| compound | symmetry | case | method | result |
|---|---|---|---|---|
| spinel Ni$_{2}$GeO$_{4}$ | - | gap: own, wavelength: 413, thickness: 200 | r²SCAN+U | theoretical energy of the absorption threshold above the fundamental gap 0.94 eV; theoretical Kane energy at the minimum direct band gap 0.00 eV; optical constant n at 413 nm 2.24; birefringence Δn at 413 nm 0.011 |
| CdCN$_{2}$ | R$\bar{3}$m | gap: own, wavelength: 589, thickness: 500 | r²SCAN+rVV10 | theoretical energy of the absorption threshold above the fundamental gap 1.26 eV; theoretical Kane energy at the minimum direct band gap 0.00 eV; optical constant n at 589 nm 2.20; birefringence Δn at 589 nm 0.860 |
| LuZn$_{3}$As$_{3}$ | P6$_{3}$/mmc | gap: HSE06, wavelength: 589, thickness: 500 | an independent-particle absorption spectrum (r²SCAN, shifted to HSE06's gap) | theoretical energy of the absorption threshold above the fundamental gap 1.03 eV; optical constant n at 589 nm 4.51; birefringence Δn at 589 nm 0.102 |
| InSbS4 | P2/m | gap: HSE06, wavelength: 589, thickness: 500 | an independent-particle absorption spectrum (r²SCAN, shifted to HSE06's gap) | theoretical energy of the absorption threshold above the fundamental gap 0.65 eV; optical constant n at 589 nm 2.92; birefringence Δn at 589 nm 0.100 |
| Rb2AgRhCl6 | P-3m1 | - | an independent-particle absorption spectrum (r²SCAN+rVV10, shifted to HSE06's gap) | theoretical energy of the absorption threshold above the fundamental gap 0.25 eV; birefringence Δn at 589 nm 0.033; optical constant n at 589 nm 1.92 |
| Zn$_{3}$(AsO$_{4}$)$_{2}$ | P2$_{1}$/c | gap: HSE06, wavelength: 589, thickness: 500 | an independent-particle absorption spectrum (r²SCAN, shifted to HSE06's gap) | theoretical energy of the absorption threshold above the fundamental gap 0.72 eV; optical constant n at 589 nm 1.75; birefringence Δn at 589 nm 0.037 |
| MgZnS2 | Pna21 | - | an independent-particle absorption spectrum (r²SCAN, shifted to HSE06's gap) | theoretical energy of the absorption threshold above the fundamental gap 0.03 eV; birefringence Δn at 589 nm 0.013; optical constant n at 589 nm 2.19 |
| Li$_{2}$BeSiS$_{4}$ | Pc | - | an independent-particle absorption spectrum (r²SCAN+rVV10, shifted to HSE06's gap) | theoretical energy of the absorption threshold above the fundamental gap 0.39 eV; birefringence Δn at 589 nm 0.016; optical constant n at 589 nm 2.17 |